Calculated properties

compound; symmetry; case; method; minimum vertical separation between the two lowest conduction bands near the CBM (HSE06) [eV]; min[E_CB2(k) − E_CB1(k)] for k near the CBM (HSE06, up to 5 eV) [eV]
Pb2TeI2; R-3m, #166; carriers: electrons; a calculation of masses (PBEsol's bands fitted to HSE06's, with spin-orbit coupling); 1.25; 1.25